DFT results

At the GAM level, a neutral Ti-on-Sr antisite in Sr4TaTi3O12 (Im-3m) (40-atom cell) shows a density of states within about 0.4 eV of the Fermi level of 0.423 states/eV per atom.

At the rev-vdW-DF2 level, Vac$_\text{Au}^{0}$ (5-fold site) in intermetallic Ca$_{3}$Au$_{4}$Zn$_{7}$ (P$\bar{1}$, triclinic) (periodic cell with 28 atoms) shows a density of states within about 0.4 eV of the Fermi level of 0.420 states/eV per atom.